CaSr₂BaSe₄ (P2/m, monoclinic), -3% strain applied along the [100] axis | PBEsol | lowest zone-centre optic mode frequency (negative when imaginary) 59.81 cm^-1
Mn5Co (P-62m) | r2SCAN (remark: doubtful) | lowest zone-centre optic mode frequency (negative when imaginary) 142.5 cm^-1
Au₆VTa (Cmmm, orthorhombic) | SevenNet-0 (machine-learned potential) | lowest zone-centre optic mode frequency (negative when imaginary) 19.02 cm^-1
Al₂Pt₂VTa (P-4m2, tetragonal) | MACE-MPA-0 (machine-learned potential) | lowest zone-centre optic mode frequency (negative when imaginary) 90.09 cm^-1
FeAuF6 (R-3), +0.8% biaxial strain in the (10-10) plane | MACE-MPA-0 (machine-learned potential) | lowest zone-centre optic mode frequency (negative when imaginary) 37.11 cm^-1
Ga₆P₂As₃Sb (P-4m2, tetragonal), biaxial ε∥ = +1%, (001) plane | HSE06 | lowest zone-centre optic mode frequency (negative when imaginary) 52.42 cm^-1
LaGa2 (I41/amd) | PBEsol | lowest zone-centre optic mode frequency (negative when imaginary) 50.54 cm^-1 | basal-plane resistivity due to electron-phonon scattering at 300 K 89.15 μΩ-cm | ρc (phonon-limited, 300 K) 89.60 μΩ-cm | electron-phonon coupling constant λ 1.094 | conduction-electron mean free path at 300 K 2.028 nm
Co₄Fe₃Ge (P4/mmm, tetragonal), pressurized to 2 GPa | HSE06 | lowest zone-centre optic mode frequency (negative when imaginary) 170.9 cm^-1
CdSrO₂ (Pnma, orthorhombic) | r²SCAN+D3(BJ)-ATM | lowest zone-centre optic mode frequency (negative when imaginary) 63.07 cm^-1
Cd₆SSeTe₄ (P3m1, trigonal) | Stillinger-Weber (force field) | lowest zone-centre optic mode frequency (negative when imaginary) 27.95 cm^-1
InAgSeTe (R3m, rhombohedral) | PET-OMat-S (machine-learned potential) | lowest zone-centre optic mode frequency (negative when imaginary) 29.64 cm^-1
Ba₄N₂FI (R-3m, rhombohedral) | PET-MAD-S 1.6 (machine-learned potential) | lowest zone-centre optic mode frequency (negative when imaginary) 30.23 cm^-1
Zn₄Mg₃S₅Se₂ (R3m, rhombohedral), +1.2% shear, axes [0001] and [11-20] | PBEsol | lowest zone-centre optic mode frequency (negative when imaginary) 27.15 cm^-1
Zr₄Hf (Immm, orthorhombic), biaxial ε∥ = -1%, (010) plane | r2SCAN | lowest zone-centre optic mode frequency (negative when imaginary) 68.86 cm^-1
Sc2ZrN3 (Immm), -1.5% uniaxial strain along [010] | HSE06 | lowest zone-centre optic mode frequency (negative when imaginary) 219.1 cm^-1
AgLaSi (I4₁md, tetragonal), biaxial ε∥ = -1.2%, (001) plane | PBEsol | lowest zone-centre optic mode frequency (negative when imaginary) 78.27 cm^-1
SnGa₆ZnN₈ (P-42m, tetragonal) | PBEsol | lowest zone-centre optic mode frequency (negative when imaginary) 123.4 cm^-1
In₂ScYN₄ (P4mm, tetragonal), biaxial ε∥ = +2%, (001) plane | HISS | lowest zone-centre optic mode frequency (negative when imaginary) 97.85 cm^-1
Ga₄InAs₂Sb₃ (R3m, rhombohedral) | r2SCAN | lowest zone-centre optic mode frequency (negative when imaginary) 34.26 cm^-1
SiSSe (C2/m, monoclinic), pressurized to 4 GPa | rVV10 | lowest zone-centre optic mode frequency (negative when imaginary) 98.61 cm^-1
EuNiZnAl2 (I4mm) | PET-OMat-S (machine-learned potential) | lowest zone-centre optic mode frequency (negative when imaginary) 105.4 cm^-1
InMgBr₂Cl (P4/mmm, tetragonal), +1% strain applied along the [110] axis | r2SCAN | lowest zone-centre optic mode frequency (negative when imaginary) -31.50 cm^-1
FeCr2S4 (C2/m), -0.8% biaxial strain in the (001) plane | SevenNet-0 (machine-learned potential) | lowest zone-centre optic mode frequency (negative when imaginary) 90.56 cm^-1
InPdRuCd (F-43m, cubic) | PBEsol | lowest zone-centre optic mode frequency (negative when imaginary) 145.3 cm^-1
A-type La₂O₃, -3% strain applied along the [11-20] axis | r2SCAN | lowest zone-centre optic mode frequency (negative when imaginary) 100.6 cm^-1 | orientationally averaged electronic relative permittivity εr,∞ 4.439 | long-wavelength refractive index n∞ averaged over polarisation directions 2.107; vs experiment: unstrained La2O3 (P-3m1): electronic permittivity = 4 (refractive index squared), refractive index = 2.03 (at 589 nm, only one index listed)
KRbH₂I₄ (I222, orthorhombic) | optB88-vdW | lowest zone-centre optic mode frequency (negative when imaginary) 24.04 cm^-1
IBr (P21/c), at 2 GPa | r²SCAN+D3(BJ) (remark: doubtful: it relaxed to a cell whose proportions differ from the given one's by over 8%) | lowest zone-centre optic mode frequency (negative when imaginary) 22.19 cm^-1
PtTe (R-3m, rhombohedral), -2.4% strain applied along the [1-100] axis | rVV10 | lowest zone-centre optic mode frequency (negative when imaginary) 80.63 cm^-1
CdZnSr₂O₂Se₂ (Cm, monoclinic) | SevenNet-0 (machine-learned potential) | lowest zone-centre optic mode frequency (negative when imaginary) 47.09 cm^-1
PdNiTe4 (P2/m), +2.25% shear strain between [001] and [010] | HSE06+D3(BJ) | lowest zone-centre optic mode frequency (negative when imaginary) 72.64 cm^-1
K4HClBr2 (P2/m), +2.25% biaxial strain in the (001) plane | PBEsol | lowest zone-centre optic mode frequency (negative when imaginary) 44.61 cm^-1 | orientationally averaged electronic relative permittivity εr,∞ 2.595 | long-wavelength refractive index n∞ averaged over polarisation directions 1.611
Ca2Ti2SnSiO10 (C2), +0.75% biaxial strain in the (010) plane | HSE06 | lowest zone-centre optic mode frequency (negative when imaginary) -199.3 cm^-1